We ran DFT (PBEsol) on the band of the Si-O stretch of O bonded to Hf and Si (mixed with the Hf-O stretch of O bonded to Hf and Si; one mode per cell) at the reacting site after the step O-HfCl3* + H2 → O-HfHCl2* + HCl (earlier: HfCl4 binds at O-H and loses Cl as HCl) on α-cristobalite SiO2(101) with 4.9 single silanols per nm² (1.6 nm² cell) (remark: such values missed their lab check in r2SCAN+rVV10; the product may have lower forms) and found that its harmonic wavenumber is 1002 cm-1.
We ran r2SCAN+rVV10//rev-vdW-DF2 on the reaction HCOOH* → HCO* + OH* on Rh(211) precovered with 1.7 (Cp) per nm² (1.78 nm² cell) (remark: the same calculation in rev-vdW-DF2 missed its lab check on clean surfaces' barriers; the search may have missed a lower arrangement of the layer; the slab's lower magnetic state isn't used) and found that its activation barrier from the adsorbed reactant is 0.57 eV and its reverse activation barrier from the separately adsorbed products is 1.22 eV.
We ran HSE06 hybrid DFT on a regular Si-O bond near the interface of SiO2 on the polar faces of 4H-SiC (model 4) (1.4 Å into the amorphous SiO2 from interface 1, the Si face, (0001), of 4H-SiC against SiO2, total charge 0, reaction: Si-O + H2 → Si-H + H-O) (remark: one path at one site in one model; not checked against measurements) and found that its forward barrier is 2.32 eV, its reverse barrier is 0.94 eV and its reaction energy (final less initial state) is 1.38 eV.
We ran harmonic transition-state theory on RPBE//rev-vdW-DF2 on the reaction Ti(CH3)2Cp2* → Ti(CH3)2(Cp)* + (Cp)* on Si-terminated C54-TiSi2(111) precovered with 13.2 H per nm² (1.82 nm² cell) (remark: the surface itself rearranges; the layer rearranges into a lower form than its reference; the layer has a lower arrangement that the search missed; counts from the reactant's rearranged layer; the top may be too high, as its layer is in a higher form than the reactant's; the search may have missed a lower arrangement of the layer; may include a further rebuilding of the surface; a lower path may have been missed; may be too fast, as any rise to the separated fragments isn't counted; the reactant is unbound in this method, so this means little) and found that its log10 of the forward rate constant in s⁻¹ (200 °C) is -10.6, its log10 of the forward rate constant in s⁻¹ (300 °C) is -6.5 and its log10 of the forward rate constant in s⁻¹ (400 °C) is -3.7.